Simulation summary

Compound, Space group, Case, Method, Result
RhNiTa2, P2/m, "SL with (m, n) = (4, 4)", HSE, computed VBM–CBM gap 0.0 eV
WBO4, I-4, -, rSCAN, density of states N(E) averaged over approximately EF ± 0.4 eV 0.417 states/eV per atom